Computed values

When Ru(cod) adsorbed on Ru(0001) (cod: 1,5-cyclooctadiene) is calculated with rev-vdW-DF2, the net Bader charge of the adsorbate is 0.09 e, the ΔΦ upon adsorption (1 adsorbate per 1.02 nm²) is -1.12 eV and the highest-frequency harmonic mode of the adsorbate is 3012 cm^-1.
When adsorbed MoO((CH3)3CN) on Mo(111) is calculated with rev-vdW-DF2, the net Bader charge of the adsorbate is -1.40 e, the ΔΦ upon adsorption (1 adsorbate per 1.2 nm²) is -0.55 eV and the highest-frequency harmonic mode of the adsorbate is 2999 cm^-1.